Calculated properties

According to DFT (r2SCAN), the F_i-Pt_Si associate in Si (net spin 1 μB at charge 0 and 0 μB at charge -1, in a metastable form at charge 0) (remark: this method missed its lab check) has a (0/1-) acceptor level above the valence band of 0.35 eV and a (0/1-) acceptor level below the conduction band of 0.43 eV.
At the r2SCAN on HSE06 geometries level, a Rh_Ga center in GaN (charge +1, spin 1/2, about C1 symmetry, nucleus: Ga with 4 N at 1.93 to 1.99 Å, 3.24 Å from the atom with the most spin) (remark: the isotropic part lacks core polarization; in a test radical the isotropic part was over 25% off the all-electron value) shows a Fermi contact term for ⁶⁹Ga of 34.3 MHz and a Ga-69 dipolar hyperfine constant A_dip (A∥ = A_iso + 2A_dip) of 2.21 MHz.
According to DD-PBE0 on HSE06 geometries, the Zn_In-Sn_In associate in bixbyite In2O3 [Ia-3] (charge +1, spin 1/2, on the In site with 6 O at a mean 2.19 Å and the In site with 6 O at a mean 2.19 Å, about C1 symmetry) (remark: a lower, rearranged state exists) has a total indium spin population of -0.02 electrons, a total oxygen spin population of 1.02 electrons, a total tin spin population of 0.00 electrons and a total zinc spin population of 0.00 electrons.
According to rev-vdW-DF2, Ru(dmbd)(CO)3 adsorbed on Al-terminated RuAl(100) precovered with 16.1 H per nm² (1.61 nm² cell, dmbd: 2,3-dimethylbutadiene) has a smallest bond length between Ru of the adsorbate and Al of the surface of 2.84 Å, a smallest bond length between C of the adsorbate and Al of the surface of 2.05 Å, a smallest bond length between O of the adsorbate and Al of the surface of 1.96 Å, a d_max(Ru-C) within the adsorbate of 2.51 Å, a longest C–C bond in the adsorbed species of 1.52 Å and a d_max(C-O) within the adsorbate of 1.21 Å.
According to dielectric-dependent range-separated hybrid r2SCAN, Mo on W's site in free-standing monolayer WSSe (Janus 2H) (remark: a charge is only barely stable) has a most positive thermodynamically stable charge of 0.00 e and a lowest thermodynamically stable charge state of -1 e.
According to binary-encounter-Bethe (BEB) theory on G0W0 levels//ωB97X-D3(BJ), gaseous NbO(OMe)2 (name: dimethoxooxoniobium) (remark: not checked against measurements) has an ionization rate constant Kiz for Maxwellian electrons at Te = 2 eV of 5.3e-16 m³/s, an ionization rate constant Kiz for Maxwellian electrons at Te = 3 eV of 3.7e-15 m³/s, an ionization rate constant Kiz for Maxwellian electrons at Te = 5 eV of 2.2e-14 m³/s and an ionization rate constant Kiz for Maxwellian electrons at Te = 10 eV of 1.1e-13 m³/s.
According to hybrid DFT (HSE06), the V_Zn-N_O associate in ZnO (net spin 2 μB at charge +1 and 1 μB at charge 0, in a metastable form at charge +1) (remark: one charge is never the lowest (negative U); such barriers missed their lab check, and real ones can be far lower) has a classical electron capture barrier at charge +1 from the configuration coordinate diagram of 0.12 eV.
According to HISS, the V_O-Al_Ga associate in beta-Ga2O3 [C2/m] (on the Ga site with 6 O neighbours at a mean 2.00 Å and the O site with 3 Ga neighbours at a mean 1.87 Å, net spin 1 μB at charge +1 and 0 μB at charge 0, in a metastable form at charge +1) (remark: one charge is never the lowest (negative U); the pair isn't bound at some charges; this method missed its lab check) has a (1+/0) donor level above the valence band of 2.71 eV and a (1+/0) donor level below the conduction band of 2.68 eV.
At the r2SCAN molecular dynamics level, one impact of a neutral 15 eV Ar atom on initially bare W(110) after adding 14.2 O per nm² (incident along the normal, aimed at a point 0.1 Å from the middle of the widest gap between the top atoms, on a line that passes 1.47 Å from O 1.2 Å above the top and 1.59 Å from O 1.2 Å above the top, slab at 0 K, depths below the host's highest atom, negative above it) (remark: one trajectory, not a mean) shows a depth of the projectile at t = 64.3 fs of -2.16 Å, a depth of the projectile at t = 77 fs of -2.79 Å, a depth of the projectile at t = 88.8 fs of -3.43 Å, a depth of the projectile at t = 100.6 fs of -4.06 Å and a depth of the projectile at t = 112.3 fs of -4.69 Å.
According to HSE06 on r2SCAN geometries, an O atom (bonded to 4 Zn; 3.66 Å from the defect) at interstitial H (charge +1; as a hydroxyl; nearest metals In at 2.6 Å, In at 2.7 Å, In at 3.0 Å, In at 3.1 Å and In at 3.1 Å) in amorphous In-Zn oxide (In:Zn = 2:1) (remark: such values missed their lab check; a learned potential made the glass; includes a lasting rearrangement of the glass) has a nuclear quadrupole coupling constant C_Q of ¹⁷O of 1.89 MHz.
At the DFT (r2SCAN) level, a Zn atom (bonded to 4 O; 2.90 Å from the defect) at interstitial H (charge -1; as a hydroxyl; nearest metals Zn at 2.4 Å, Zn at 2.9 Å, In at 2.9 Å, Zn at 2.9 Å and In at 3.0 Å) in non-crystalline In-Zn oxide of metal composition In:Zn = 1:3 (remark: such values missed their lab check; a learned potential made the glass; it may ionize in a larger cell; metals trap two of the electrons, and in HSE06 such forms are almost never as stable as charge +1; includes a lasting rearrangement of the glass) shows a C_Q(⁶⁷Zn) of 18.2 MHz and a quadrupolar asymmetry of 0.63.
At the hybrid DFT (HSE06) level, arsenic vacancy near the HfO2/GaAs(110) interface (5.0 Å into the GaAs from interface 1, the upper (110) face of GaAs against HfO2, at a site bonded to 4 Ga) (remark: one site in one model; this method missed its lab check) shows a 69Ga isotropic hyperfine interaction at the main spin-bearing atom, charge state +2 of 896.3 MHz.